Calculated properties

Al(CH₃) adsorbed on the Al-terminated Al₃Ti(110) surface
functional: RPBE//rev-vdW-DF2
remark: the same calculation in rev-vdW-DF2 missed its lab check
formation energy, ΔE_form, using solid Al, CH₄ gas and H₂ gas as references: 0.24 eV

B-substituted Si₃Ge (P-4m2, 4.17% of the Si sublattice, dopant concentration 1.5×10²¹ cm⁻³), ordered alloy, periodic array of neutral dopants, site beside 4 Si, at the undoped r2SCAN lattice, site symmetry -42m, no spin-orbit coupling
functional: TASK on r2SCAN geometries
remark: not checked against measurements; another form is close in energy, and other methods may prefer it
change in VBM energy due to doping, with the host atom cores as reference: 0.159 eV
unfolded spectral weight of the valence band maximum: 99 %
B contribution to the valence band maximum: 3.6 %
ΔE_CBM (doped minus undoped, host cores aligned): 0.051 eV
conduction-band-edge spectral weight after doping: 99 %
B character of the CBM: 0.0 %

reaction CH2NH2* → CH2NH* + H* on Si-terminated ZrSi2(021) (axes c < a < b)
functional: optB88-vdW//rev-vdW-DF2
remark: the same calculation in rev-vdW-DF2 missed its lab check
activation energy from the adsorbed reactant: 1.32 eV

ferroelectric orthorhombic hafnium dioxide, oxygen divacancy (V_O–V_O), charge -1, spin 1/2, on the O site with 4 Hf at a mean 2.18 Å and the O site with 4 Hf at a mean 2.18 Å, about C1 symmetry, nucleus: Hf with 7 O at 2.03 to 2.26 Å, 3.48 Å from the atom with the most spin
functional: HSE06
remark: this charge is never the stable one; the electron may be partly the host's own
net unpaired spin inside the atomic Voronoi polyhedron: 0.010 electrons
integrated d spin density inside the atomic PAW sphere: 0.009 electrons

Si(CH₃)₃(OC(CH₃)(CHC(CH₃)(O)))/Ni(111)
functional: detailed balance with unit sticking on rev-vdW-DF2
remark: this method missed its lab check on binding energies
log10(k_d/s⁻¹) for desorption at 200 °C: 0.4
log10(k_d/s⁻¹) for desorption at 300 °C: 4.0
log10(k_d/s⁻¹) for desorption at 400 °C: 6.4

SiCl₂/Si(100)-(2×1) with OH and H on opposite ends of each dimer and every OH on the same side of the row, coverage 0.85 per nm², reacted: SiOHCl2 (with OH from the surface, on Si)
functional: rev-vdW-DF2//r2SCAN+rVV10
remark: not checked against measurements; other products may be lower
adsorption energy of the reacted state relative to the gas-phase molecule (negative if exothermic): -2.32 eV

amorphous oxide of Ga and Zn in the atomic ratio 1:1, O atom (bonded to 3 Ga at 1.83 to 2.00 Å), defect-free, quenched sample 2
functional: HSE06 on r2SCAN geometries
remark: such values missed their lab check; a learned potential made the glass
¹⁷O quadrupole coupling C_Q (eQV_zz/h): -2.71 MHz

gaseous GePhCl3, name: trichloro(phenyl)germane
functional: r2SCAN-D4//ωB97X-D3(BJ)
remark: not checked against measurements
vertical ionization potential: 9.53 eV
adiabatic ionisation potential (AIP): 9.31 eV
electron affinity E(optimized neutral) − E(optimized anion): 1.48 eV
vertical detachment energy (VDE) of the anion: 3.10 eV

thermal ALD of RuAl on Al-terminated RuAl(100) from Ru(tmm)(CO)3, then Al(CH3)3, doses: 10 Pa for 2 s then 100 Pa for 10 s, with 5 s purges, tmm: trimethylenemethane
functional: a mean-field microkinetic model on optB88-vdW//rev-vdW-DF2 (worse than guessing on published processes)
remark: this model missed its lab check; growth from the precursor alone may be false; the model has no sink for the precursor's carbon, so any that stays limits growth; unlimited, CVD-like growth from an endless supply of gas, off the film's composition, with solid C favoured; the co-reactant alone keeps depositing its own metal
net growth per cycle (GPC) of Al at 400 °C: 2.8 atoms/nm²
net growth per cycle (GPC) of Ru at 400 °C: 0.24 atoms/nm²

amorphous In-Ga oxide (In:Ga = 3:1), In atom (with a share of the trapped electrons; neighbours O at 2.04, 2.10 and 2.13 Å; nearest metal Ga at 2.50 Å; 3.95 Å from the defect) at interstitial H (charge -1; as a hydroxyl; nearest metals Ga at 2.5 Å, Ga at 2.5 Å, In at 2.5 Å, In at 2.6 Å and In at 2.7 Å)
functional: r2SCAN ΔSCF
remark: not checked against measurements; a learned potential made the glass; metals trap two of the electrons, and in HSE06 such forms are almost never as stable as charge +1; without the cell's charged background, about 0.2 eV higher per unit of positive charge
E_B(In 3d) − ⟨E_B(In 3d, defect-free film)⟩: -0.31 eV

a-In–Ga–Zn–O with cation ratio In:Ga:Zn = 5:1:3, In atom (with a share of the trapped electrons; neighbours O at 2.10, 2.11, 2.28 and 2.30 Å; nearest metal In at 2.80 Å; 2.7 Å from the defect) at interstitial H (charge -1; as a hydroxyl; nearest metals Ga at 2.4 Å, Ga at 2.6 Å, Zn at 2.6 Å, In at 2.7 Å and In at 2.8 Å)
functional: r²SCAN
remark: a learned potential made the glass; it may ionize in a larger cell; metals trap two of the electrons, and in HSE06 such forms are almost never as stable as charge +1; includes a lasting rearrangement of the glass
increase in s-electron count within the atomic sphere relative to the same atom without the defect: 0.16

fluorinated In₂O₃(111) in the bixbyite structure, with 3.4 bridging F nm⁻², after replacing 2.3 O nm⁻² by 2 F each, reaction O(surface) + 2 HF(g) → 2 F(surface) + H2O(g), 1.78 nm² cell
functional: rev-vdW-DF2//r2SCAN+rVV10
remark: not checked against measurements; a rebuilt layer, which a real surface needn't reach
mean energy of reaction for building up this coverage from zero: -1.19 eV
incremental reaction energy, averaged from 1.7 per nm² up to this coverage: -1.17 eV

Zr (zirconium) [P6₃/mmc], Nb_Zr at the (0001) I2 stacking fault
functional: r²SCAN
nearest-neighbour distance of Nb at the site closest to the fault plane: 3.13 Å
distance between Nb and its closest neighboring atom, far from the fault: 3.142 Å
relaxation volume far from the fault: -5.7 Å3

an O vacancy near the interface of La-doped HfO2/SiO2 on Si(001), 0.2 Å into the amorphous HfO2 from interface 2, the first interface of SiO2 with HfO2, total charge 0, reaction: the O vacancy + H2 → 2 H on its cations
functional: r²SCAN
remark: one path at one site in one model; the bonds that change differ from those named; not checked against measurements
initial-state energy relative to the isolated neutral site and gas-phase H₂: 0.51 eV
energy of the transition state with respect to the neutral site plus free H₂: 0.77 eV
E_FS relative to neutral site + H₂(g): 0.13 eV

bare a-InGaZnO₄, C atom (in C2H5; bonded to 3 H and C) of reacted GaEt3 (split into C4H10Ga (on O) and C2H5 (on Ga)), coverage 0.86 per nm²
functional: HSE06 ΔSCF on r2SCAN+rVV10 geometries
remark: not checked against measurements; one small patch, and a learned potential made the glass; other products may be lower
C 1s core-level shift (CLS) referenced to the C atom with 3 H and one C as neighbors in an isolated GaEt3 molecule: -0.20 eV

AlN in the wurtzite structure, stress-free, uniform polarization reversal through the layered hexagonal structure
functional: RPA@r2SCAN on r2SCAN+rVV10 geometries
remark: not checked against measurements
polarisation switching barrier: 243.0 meV per formula unit

gas-phase dissociation ZnMe(OMe)⁻ → Zn(OMe)⁻ + CH3
functional: ωB97M-V//ωB97X-D3(BJ)
remark: not checked against measurements; the ion is at best metastable
dissociation energy D_0: 1.39 eV

amorphous Ta2O5, one He atom, at one cell's bottleneck, in a ring of 7 Ta and 7 O atoms, centred 1.73 Å from the nearest atom of the undisturbed glass, closest contact He to O 2.09 Å, at the transition state
functional: r2SCAN+rVV10
remark: a learned potential made the glass
QTAIM charge of He: -0.03 e
maximum atomic displacement of the glass: 0.37 Å
glass strain energy: 0.26 eV

BN (boron nitride) [F4̄3m], oxygen-hydrogen pair (O_N–Hᵢ), charge 0
functional: r²SCAN
remark: such values missed their lab check, which had only other elements
B 1s XPS binding energy shift from the pristine host (initial-state approximation, one atom 0.6 Å away from the defect center): -1.18 eV
B 1s BE(defective) − BE(pristine), initial state only, 3-atom mean for the lower-valued of 2 kinds of site at 2.6 Å from the defect centre: 0.21 eV
initial-state B 1s core-level binding energy shift relative to the pristine crystal, averaged over 3 atoms at 2.6 Å from the defect center (higher value of 2 inequivalent site types at that distance): 0.73 eV

nitrogen incorporated in place of oxygen in an amorphous oxide of In, Ga and Zn in the atomic ratio 5:1:6, at an O site originally bonded to Zn at 1.97 Å, In at 2.05 Å, In at 2.12 Å, Zn at 2.33 Å
functional: HISS
remark: a learned potential made the glass; not checked against measurements, and a related check on crystals missed; one site in one model
E_CBM - E(+1/-1): 1.09 eV
E(+1/-1) - E_VBM: 1.94 eV

a-In–Ga–Zn–O with cation ratio In:Ga:Zn = 2:1:3, O atom (bonded to 2 In, 1 Ga and 1 Zn; 3.38 Å from the defect) at interstitial H (charge -1; as H on metal; nearest metals In at 1.7 Å, Ga at 2.6 Å, Zn at 2.7 Å, Ga at 2.8 Å and Zn at 3.1 Å)
functional: LAK on r2SCAN geometries
remark: such values missed their lab check; a learned potential made the glass; usually not the lowest form at this charge; includes a lasting rearrangement of the glass
¹⁷O quadrupole coupling C_Q (eQV_zz/h): 1.17 MHz

gas-phase dissociative electron attachment e⁻ + TaCl(OMe) → Ta(OMe)⁻ + Cl
functional: r2SCAN-D4//ωB97X-D3(BJ)
remark: not checked against measurements; a ground state's spin is unsure
0 K thermochemical limit for the reaction: 5.17 eV

monoclinic gallia, yttrium-for-gallium substitution (Y_Ga), octahedral Ga site, neutral, 1e20 defects/cm³
functional: PBEsol (partly with r2SCAN force constants) + T-matrix and Boltzmann transport
remark: the same calculation in r2SCAN missed its lab check
average inverse relaxation time for phonon-defect scattering at 1.5 THz (force-constant change ΔK only): 2.8 ns⁻¹
average inverse relaxation time for phonon-defect scattering at 2 THz (force-constant change ΔK only): 20 ns⁻¹
average inverse relaxation time for phonon-defect scattering at 3 THz (force-constant change ΔK only): 65 ns⁻¹
average inverse relaxation time for phonon-defect scattering at 4 THz (force-constant change ΔK only): 57 ns⁻¹
average inverse relaxation time for phonon-defect scattering at 6 THz (force-constant change ΔK only): 42 ns⁻¹

gas-phase oxidative addition Ru(cymene) + HCl → RuH(cymene)Cl, cymene: p-cymene
functional: ωB97M-V//ωB97X-D3(BJ) (ωB97X-V for some structures)
remark: this method missed its lab check on transition metals' reaction enthalpies
H(products) − H(reactants) at 298 K: -238.5 kJ mol⁻¹
reaction Gibbs energy Δ_rG at 100 °C and 1 bar: -178.3 kJ mol⁻¹
reaction Gibbs energy Δ_rG at 200 °C and 1 bar: -161.6 kJ mol⁻¹
reaction Gibbs energy Δ_rG at 300 °C and 1 bar: -144.8 kJ mol⁻¹
reaction Gibbs energy Δ_rG at 400 °C and 1 bar: -127.9 kJ mol⁻¹